Computed values

r2SCAN+SOC gives tetragonal CuHg2AlTe4 [I-42m, No. 121] a volume of 31.0 Å³ per atom.
DFT-r2SCAN predicts that monoclinic VW [P21/m, No. 11] has a volume of 14.6 Å³ per atom.
DFT-PBEsol gives tetragonal aluminum orthoniobate (AlNbO4) [I-4m2, No. 119] (+2% biaxial strain in the (001) plane) a volume of 11.6 Å³ per atom.
MS1 predicts that orthorhombic ordered Na0.25K0.75Br [Cmmm, No. 65] has a volume of 34.6 Å³ per atom.